DFT results

Formula, Space group, Case, Functional, Remark, Result
GaNi₃CuZr, #160, -, r2SCAN+rVV10, doubtful: the cell and its end members may not have kept one structure, energy of mixing from ZrNi4Ga and ZrCu4Ga in the F-43m structure -7.791 meV/atom
VCaO₃, #167, -, PBEsol, -, density of states within about 0.2 eV of the Fermi level 0.345 states/eV per atom
Pt₂Ta₂Sr, #139, -, vdW-DF-C09, doubtful: it includes the strain energy of another functional's geometry, formation energy -0.31 eV/atom
CdAs2O6, P-31m, -, r2SCAN, -, formation energy -1.45 eV/atom
coesite (SiO2), C2/c, -1.2% biaxial strain in the (100) plane, PET-OMAD-S (machine-learned potential), -, "energy relative to the unstrained cell 2.043 meV/atom; mean in-plane stress, positive in tension -2.340 GPa"
RhGdH₆, #166, -, PBEsol, -, formation energy -0.47 eV/atom
Al₃CoSc₃Ge₂, #189, (10-10) in-plane biaxial strain of +1%, SevenNet-l3i5 (machine-learned potential), without LO-TO splitting, highest zone-center phonon 378 cm-1
Cs₂TeCl₄I₂, #139, at 3 GPa, PBEsol, -, volume 30.8 Å³/atom
Ca2InO3Cl, P4/nmm, -, r2SCAN+D3(BJ), -, formation energy -2.56 eV/atom
Ba2TiOS3, Immm, -, HSE06, -, calculated band gap 1.75 eV
Na2AlGaS4, I-4, -, r2SCAN+D3(BJ), -, static dielectric constant 7.6
MgNaAsO₄, #82, at 20 GPa, PBEsol, -, volume 11.1 Å³/atom
ZnRbSb, #194, -, SevenNet-0+D3(BJ) (machine-learned potential), -, shear modulus (Hill average) 9.20 GPa; Young's modulus (Hill average) 24.33 GPa; elastic constant C11 50.00 GPa; elastic constant C12 29.07 GPa; elastic constant C13 11.94 GPa; elastic constant C33 23.45 GPa
LaAgOSe, P4/nmm, -, PBEsol+D3, -, formation energy -2.13 eV/atom
ZrAg₃NaSe₄, #215, -, LDA, -, electron effective mass 0.24 m_e
Au₂AgCaBa, #119, -, PBEsol, -, bulk modulus 52 GPa